DFT results

- trigonal BaCd2P2(10-11) surface in P-3m1, thickness t = 3.4 Å: GGA-PBE IP 3.91 eV
- zincblende indium monobismuthide(110) surface, thickness t = 4.8 Å: GGA-PBEsol IP 4.42 eV
- B1 rubidium chloride(001) surface, thickness t = 13.1 Å: r²SCAN+D3(BJ) IP 6.34 eV
- B1 calcium monotelluride(110) surface, thickness t = 11.1 Å: GGA-PBEsol IP 4.20 eV